Calculated properties

Crystal	Space group	Theory	Principal EFG component V_zz at the Co site [×10²¹ V/m²]	(V_xx − V_yy)/V_zz at the Co site	Absolute value of eQV_zz/h at the cobalt nucleus [MHz]	Position of the highest-frequency peak in the cobalt NQR spectrum [MHz]	Principal EFG component V_zz at the Si site [×10²¹ V/m²]	(V_xx − V_yy)/V_zz at the Si site
Y2CoSi	P21/m	DFT-r2SCAN	7.47	0.52	75.9	15.8	1.68	0.22